Simulation summary

Crystal, Symmetry, Functional, Remark, Heat of formation [eV per atom]
NbMo₂WS₈, "P6̄m2, No. 187", PET-OMat-S (machine-learned potential), doubtful: it includes the strain energy of another functional's geometry, -0.87